crystal; symmetry; functional; result
La4BiPS2; P2/m; r²SCAN+rVV10; "band centre from the Fermi level (filled shells, Bi 6p) -2.15 eV; electrons per atom (filled shells, P 3p) 3.8; band centre from the Fermi level (filled shells, P 3p) -2.52 eV; electrons per atom (filled shells, S 3p) 4.6; band centre from the Fermi level (filled shells, S 3p) -4.38 eV"
LaScNiP2; P63mc; DFT-r2SCAN; "band centre from the Fermi level (filled shells, Ni 3d) -2.27 eV; electrons per atom (filled shells, P 3p) 3.9; band centre from the Fermi level (filled shells, P 3p) -3.36 eV"
Hf4AlGeC2; P-6m2; DFT-r2SCAN; "band centre from the Fermi level (filled shells, Ge 4p) -3.03 eV; electrons per atom (filled shells, C 2p) 3.3; band centre from the Fermi level (filled shells, C 2p) -3.64 eV"
LaFeNiP2; I-4m2; DFT-r2SCAN; "band centre from the Fermi level (filled shells, Ni 3d) -2.39 eV; electrons per atom (filled shells, P 3p) 3.8; band centre from the Fermi level (filled shells, P 3p) -4.21 eV"
TiTa6C3S6; C2/m; DFT-r2SCAN; band centre from the Fermi level (filled shells, S 3p) -4.47 eV
Sc4MgSnC2; P-6m2; DFT-r2SCAN; band centre from the Fermi level (filled shells, C 2p) -2.24 eV
Y2BiSb; R-3m; r²SCAN+rVV10; "band centre from the Fermi level (filled shells, Sb 5s) -9.26 eV; electrons per atom (filled shells, Sb 5p) 3.9; band centre from the Fermi level (filled shells, Sb 5p) -2.41 eV"
CsAgPuSeS2; P21/m; r²SCAN+rVV10; "band centre from the Fermi level (filled shells, Pu 5f) -1.67 eV; electrons per atom (filled shells, Se 4p) 4.7; band centre from the Fermi level (filled shells, Se 4p) -2.20 eV; electrons per atom (filled shells, S 3p) 4.6; band centre from the Fermi level (filled shells, S 3p) -2.59 eV"
Sc3ZrAs4; Cmmm; DFT-r2SCAN; band centre from the Fermi level (filled shells, As 4p) -3.31 eV
Sn3AsTe2; C2/c; r²SCAN+rVV10; "band centre from the Fermi level (filled shells, As 4p) -2.98 eV; electrons per atom (filled shells, Te 5s) 1.8; band centre from the Fermi level (filled shells, Te 5s) -11.44 eV; electrons per atom (filled shells, Te 5p) 4.2; band centre from the Fermi level (filled shells, Te 5p) -3.03 eV"
BaCoUS3; Cmcm; DFT-r2SCAN; "band centre from the Fermi level (filled shells, U 5f) -1.00 eV; electrons per atom (filled shells, S 3p) 4.8; band centre from the Fermi level (filled shells, S 3p) -4.48 eV"
Y4SiCBi; Cmcm; DFT-r2SCAN; "band centre from the Fermi level (filled shells, Bi 6s) -11.77 eV; electrons per atom (filled shells, Bi 6p) 3.8; band centre from the Fermi level (filled shells, Bi 6p) -3.31 eV"
La3CuGaSe7; P63; r²SCAN+rVV10; "band centre from the Fermi level (filled shells, Ga 4s) -7.16 eV; electrons per atom (filled shells, Ga 4p) 1.8; electrons per atom (filled shells, Se 4p) 4.6; band centre from the Fermi level (filled shells, Se 4p) -2.05 eV"
GaBi (gallium bismuthide); Fmmm; r²SCAN+rVV10; band centre from the Fermi level (filled shells, Bi 6p) -2.76 eV
KAg2HfCl8; P-1; r²SCAN+rVV10; band centre from the Fermi level (filled shells, Cl 3p) -2.44 eV
Co2GeS4; Fd-3m; DFT-r2SCAN; band centre from the Fermi level (filled shells, S 3p) -4.65 eV